formula; method; remark; result
reaction CHCHCCH* + O* → CHCHCC* + OH* on the Ru(101̄5) surface; harmonic transition-state theory on r2SCAN+rVV10//rev-vdW-DF2; the same calculation in rev-vdW-DF2 missed its lab check on barriers; "base-10 logarithm of the per-site forward rate constant in s⁻¹ at 200 °C and unit coverages -1.1; base-10 logarithm of the per-site forward rate constant in s⁻¹ at 300 °C and unit coverages 1.4; base-10 logarithm of the per-site forward rate constant in s⁻¹ at 400 °C and unit coverages 3.2; 300 °C reverse rate constant per site at unit coverages, log10(k/s⁻¹) 2.2"
reaction AlCpI* → Al(Cp)* + I* on Al/Ni-terminated NiAl(110); harmonic transition-state theory on r2SCAN+rVV10//rev-vdW-DF2; "the same calculation in rev-vdW-DF2 missed its lab check on barriers; no saddle was found on the path"; "log10 of the forward rate constant in s⁻¹ at 200 °C 13.0; log10 of the forward rate constant in s⁻¹ at 300 °C 13.0; log10 of the forward rate constant in s⁻¹ at 400 °C 13.1; 300 °C reverse rate constant per site at unit coverages, log10(k/s⁻¹) 6.9"
the reaction CH2CCH2* → CH2CCH* + H* on Mo/N-terminated β-Mo2N(001); harmonic transition-state theory on optB88-vdW//rev-vdW-DF2; the same calculation in rev-vdW-DF2 missed its lab check on barriers; "log10 of the forward rate constant in s⁻¹ at 200 °C 8.6; log10 of the forward rate constant in s⁻¹ at 300 °C 9.4; log10 of the forward rate constant in s⁻¹ at 400 °C 10.0; 300 °C reverse rate constant per site at unit coverages, log10(k/s⁻¹) 8.2; log10 of the reaction probability per gas-surface collision at 300 °C 0.0"
dissociation of adsorbed SiH₂N(CH₃)₂ into adsorbed N(CH₃)₂ and SiH₂ on the Si-terminated NiSi₂(111) surface; harmonic transition-state theory on r2SCAN+rVV10//rev-vdW-DF2; the same calculation in rev-vdW-DF2 missed its lab check on barriers; "log10 of the forward rate constant in s⁻¹ at 200 °C 10.5; log10 of the forward rate constant in s⁻¹ at 300 °C 11.0; log10 of the forward rate constant in s⁻¹ at 400 °C 11.4; 300 °C reverse rate constant per site at unit coverages, log10(k/s⁻¹) 9.2"
decomposition of surface-bound BCl₃ to surface-bound BCl₂ and chlorine adatom on W(110); harmonic transition-state theory on rev-vdW-DF2; this method missed its lab check on barriers; "log10 of the forward rate constant in s⁻¹ at 200 °C 12.0; log10 of the forward rate constant in s⁻¹ at 300 °C 12.2; log10 of the forward rate constant in s⁻¹ at 400 °C 12.4; 300 °C reverse rate constant per site at unit coverages, log10(k/s⁻¹) 4.0; log10 of the reaction probability per gas-surface collision at 300 °C 0.0"
reaction H₂O* + Cl* → HCl* + OH* on the Rh(111) surface; harmonic transition-state theory on RPBE//rev-vdW-DF2; only an estimate, as no saddle converged; "base-10 logarithm of the per-site forward rate constant in s⁻¹ at 200 °C and unit coverages -1.4; base-10 logarithm of the per-site forward rate constant in s⁻¹ at 300 °C and unit coverages 1.3; base-10 logarithm of the per-site forward rate constant in s⁻¹ at 400 °C and unit coverages 3.2; 300 °C reverse rate constant per site at unit coverages, log10(k/s⁻¹) 13.1"
formation of CNH* and an adsorbed hydrogen atom from CNH₂* on silicon-terminated C49-type TiSi₂(021) (Miller indices for a < c < b); harmonic transition-state theory on optB88-vdW//rev-vdW-DF2; the same calculation in rev-vdW-DF2 missed its lab check on barriers; "log10 of the forward rate constant in s⁻¹ at 200 °C 4.4; log10 of the forward rate constant in s⁻¹ at 300 °C 6.0; log10 of the forward rate constant in s⁻¹ at 400 °C 7.1; 300 °C reverse rate constant per site at unit coverages, log10(k/s⁻¹) 3.3"
reaction Mo(C6H6)* + O* → Mo(cyclo[CCHCHCHCHCH])* + OH* on Mo(321); harmonic transition-state theory on rev-vdW-DF2; "this method missed its lab check on barriers; the barrier may be far too high, as the path may not begin at the reactant's lowest pose"; "base-10 logarithm of the per-site forward rate constant in s⁻¹ at 200 °C and unit coverages -2.7; base-10 logarithm of the per-site forward rate constant in s⁻¹ at 300 °C and unit coverages 0.1; base-10 logarithm of the per-site forward rate constant in s⁻¹ at 400 °C and unit coverages 2.0; 300 °C reverse rate constant per site at unit coverages, log10(k/s⁻¹) 3.4"
the reaction Hf(NH2)Br* → Hf(NH)Br* + H* on Hf/N-terminated HfN(100); harmonic transition-state theory on rev-vdW-DF2; "this method missed its lab check on barriers; the program warned about an electronic state; the barrier may be too low, as DFT didn't follow the whole path"; "log10 of the forward rate constant in s⁻¹ at 200 °C 6.0; log10 of the forward rate constant in s⁻¹ at 300 °C 7.2; log10 of the forward rate constant in s⁻¹ at 400 °C 8.1; 300 °C reverse rate constant per site at unit coverages, log10(k/s⁻¹) 3.0"
the reaction CH3CH(CH3)OH* → CH3CH(CH3)O* + H* on Al-terminated γ-TiAl(110); harmonic transition-state theory on rev-vdW-DF2; this method missed its lab check on barriers; "log10 of the forward rate constant in s⁻¹ at 200 °C 10.6; log10 of the forward rate constant in s⁻¹ at 300 °C 11.0; log10 of the forward rate constant in s⁻¹ at 400 °C 11.3; 300 °C reverse rate constant per site at unit coverages, log10(k/s⁻¹) -0.1; log10 of the reaction probability per gas-surface collision at 300 °C 0.0"
cleavage of CNH* into NH* and adsorbed carbon on θ-CuAl₂(001) terminated by Al; harmonic transition-state theory on optB88-vdW//rev-vdW-DF2; the same calculation in rev-vdW-DF2 missed its lab check on barriers; "log10 of the forward rate constant in s⁻¹ at 200 °C 3.7; log10 of the forward rate constant in s⁻¹ at 300 °C 5.4; log10 of the forward rate constant in s⁻¹ at 400 °C 6.5; 300 °C reverse rate constant per site at unit coverages, log10(k/s⁻¹) -7.2"
surface reaction Ni(PF₃)₃_ads → Ni(PF₃)₂_ads + PF₃_ads at the Ni/Si-terminated (111) surface of NiSi; harmonic transition-state theory on r2SCAN+rVV10//rev-vdW-DF2; "the same calculation in rev-vdW-DF2 missed its lab check on barriers; an earlier saddle may be higher"; "log10 of the forward rate constant in s⁻¹ at 200 °C 7.8; log10 of the forward rate constant in s⁻¹ at 300 °C 8.6; log10 of the forward rate constant in s⁻¹ at 400 °C 9.1; 300 °C reverse rate constant per site at unit coverages, log10(k/s⁻¹) 1.4"